Simulation summary

TlRb<sub>2</sub>CO<sub>3</sub>F (P2<sub>1</sub>/m)
functional: HSE06
mass per unit volume: 4.750 g/cm3
average nearest-neighbor distance: 1.985 Å
unit-cell edge length a: 7.520 Å
unit-cell parameter b: 6.229 Å
c-axis length: 7.595 Å
cell angle beta (conventional cell): 116.8 degrees

ReCaBr<sub>5</sub>Cl (P1)
functional: r2SCAN+rVV10
remark: not the ground state
mass per unit volume: 4.532 g/cm3
average nearest-neighbor distance: 2.511 Å
unit-cell edge length a: 6.485 Å
unit-cell parameter b: 6.745 Å
c-axis length: 6.799 Å
average of the 6 shortest interatomic distances from the Re site: 2.501 Å

MgGa2SiP4 (I-42m)
functional: r²SCAN
mass per unit volume: 3.183 g/cm3
average nearest-neighbor distance: 2.315 Å
unit-cell edge length a: 5.560 Å
c-axis length: 10.66 Å
average of the 4 shortest interatomic distances from the P site: 2.378 Å

Mo<sub>3</sub>N (R-3c)
functional: r²SCAN
mass per unit volume: 9.540 g/cm3
average nearest-neighbor distance: 2.073 Å
unit-cell edge length a: 5.070 Å
c-axis length: 14.16 Å
average of the 2 shortest interatomic distances from the Mo site: 2.073 Å

Au<sub>3</sub>Sc<sub>2</sub>Ca (P4/mmm)
functional: r²SCAN
mass per unit volume: 9.655 g/cm3
average nearest-neighbor distance: 2.922 Å
unit-cell edge length a: 3.445 Å
c-axis length: 10.45 Å
average of the 8 shortest interatomic distances from the Sc site: 2.903 Å

Zn<sub>3</sub>BeMg<sub>2</sub>Te<sub>6</sub> (P3m1)
functional: r²SCAN
mass per unit volume: 4.821 g/cm3
average nearest-neighbor distance: 2.622 Å
unit-cell edge length a: 4.341 Å
c-axis length: 21.52 Å
average of the 4 shortest interatomic distances from the Zn site: 2.653 Å

Zr2ScPt3Pd3In3 (Imm2)
functional: r²SCAN
mass per unit volume: 11.49 g/cm3
average nearest-neighbor distance: 2.831 Å
unit-cell edge length a: 4.666 Å
unit-cell parameter b: 13.99 Å
c-axis length: 6.538 Å
average bond length from Sc to its 8 closest atoms: 2.869 Å

ZrIr2Ga (I4/mmm)
functional: r²SCAN
mass per unit volume: 14.33 g/cm3
average nearest-neighbor distance: 2.760 Å
average bond length from Zr to its 12 closest atoms: 2.830 Å

CoCu7 (Fmmm)
functional: r²SCAN
mass per unit volume: 9.101 g/cm3
average nearest-neighbor distance: 2.522 Å
unit-cell edge length a: 5.102 Å
unit-cell parameter b: 5.103 Å
c-axis length: 14.12 Å
average of the 12 shortest interatomic distances from the Cu site: 2.533 Å

CdCu<sub>2</sub>SiTeS<sub>3</sub> (Cm)
functional: HSE06
mass per unit volume: 4.756 g/cm3
average nearest-neighbor distance: 2.290 Å
unit-cell edge length a: 8.041 Å
unit-cell parameter b: 7.940 Å
c-axis length: 6.617 Å
cell angle beta (conventional cell): 125.7 degrees

Cd<sub>5</sub>Pt (P-62m)
functional: r²SCAN
mass per unit volume: 10.87 g/cm3
average nearest-neighbor distance: 2.951 Å
unit-cell edge length a: 5.281 Å
c-axis length: 4.788 Å
average of the 12 shortest interatomic distances from the Cd site: 3.015 Å

Sr3Al2Se6 (I4/mmm)
functional: r²SCAN
mass per unit volume: 4.418 g/cm3
average nearest-neighbor distance: 2.625 Å
unit-cell edge length a: 4.867 Å
c-axis length: 25.09 Å
first-shell ⟨d⟩ at the Se site: 2.494 Å

PdCuHf<sub>2</sub> (Fm-3m)
functional: GGA-PBEsol
mass per unit volume: 12.78 g/cm3
average nearest-neighbor distance: 2.812 Å
unit-cell edge length a: 6.493 Å
average of the 8 shortest interatomic distances from the Cu site: 2.812 Å

Ru (ruthenium) (Pm-3n)
functional: r²SCAN
mass per unit volume: 12.06 g/cm3
average nearest-neighbor distance: 2.476 Å
unit-cell edge length a: 4.810 Å
first-shell ⟨d⟩ at the Ru site: 2.771 Å
expt.: Ru (cph, P63/mmc): density = 12.45 g/cm³ (293 K)

ordered Mo<sub>2</sub>Si<sub>0.75</sub>Ge<sub>0.25</sub> (P422)
functional: r²SCAN
mass per unit volume: 8.742 g/cm3
average nearest-neighbor distance: 2.521 Å
unit-cell edge length a: 5.957 Å
c-axis length: 4.949 Å
average bond length from Si to its 10 closest atoms: 2.543 Å
average bond length from Ge to its 10 closest atoms: 2.569 Å

Ta2C (R-3m)
functional: r²SCAN
mass per unit volume: 14.83 g/cm3
average nearest-neighbor distance: 2.178 Å
unit-cell edge length a: 3.110 Å
c-axis length: 15.00 Å
average of the 3 shortest interatomic distances from the Ta site: 2.178 Å
expt.: Ta2C (phase not stated): density = 15.1 g/cm³ (298 K, specific gravity relative to water)

ScNbS4 (C2/m)
functional: r²SCAN
mass per unit volume: 2.986 g/cm3
average nearest-neighbor distance: 2.370 Å
unit-cell edge length a: 15.32 Å
unit-cell parameter b: 4.960 Å
c-axis length: 8.169 Å
cell angle beta (conventional cell): 107.5 degrees

ordered BaZn<sub>0.5</sub>Cd<sub>0.5</sub> (Fm-3m)
functional: r²SCAN
mass per unit volume: 5.202 g/cm3
average nearest-neighbor distance: 3.606 Å
unit-cell edge length a: 8.329 Å
average of the 8 shortest interatomic distances from the Cd site: 3.606 Å

Mg<sub>3</sub>Be<sub>4</sub>Se<sub>2</sub>Te<sub>5</sub> (R3m)
functional: r²SCAN
mass per unit volume: 4.242 g/cm3
average nearest-neighbor distance: 2.458 Å
unit-cell edge length a: 4.118 Å
c-axis length: 72.36 Å
average of the 4 shortest interatomic distances from the Be site: 2.467 Å

TaRh2Cu (Fm-3m)
functional: r²SCAN
mass per unit volume: 13.21 g/cm3
average nearest-neighbor distance: 2.639 Å
unit-cell edge length a: 6.095 Å
average of the 8 shortest interatomic distances from the Ta site: 2.639 Å

SrAlPt2Ga4 (Amm2)
functional: r²SCAN
mass per unit volume: 8.813 g/cm3
average nearest-neighbor distance: 2.616 Å
unit-cell edge length a: 7.234 Å
unit-cell parameter b: 4.214 Å
c-axis length: 9.687 Å
average of the 13 shortest interatomic distances from the Al site: 3.080 Å

Al4SbBi3 (P-43m)
functional: r²SCAN
mass per unit volume: 5.643 g/cm3
average nearest-neighbor distance: 2.717 Å
unit-cell edge length a: 6.317 Å
average of the 4 shortest interatomic distances from the Al site: 2.735 Å

NbZrAs (I4/mmm)
functional: r²SCAN
mass per unit volume: 7.771 g/cm3
average nearest-neighbor distance: 2.764 Å
unit-cell edge length a: 3.906 Å
c-axis length: 14.51 Å
average of the 9 shortest interatomic distances from the As site: 2.794 Å

Zn5AgSi (P4/mmm)
functional: r²SCAN
mass per unit volume: 7.017 g/cm3
average nearest-neighbor distance: 2.586 Å
unit-cell edge length a: 3.991 Å
c-axis length: 6.877 Å
first-shell ⟨d⟩ at the Zn site: 2.675 Å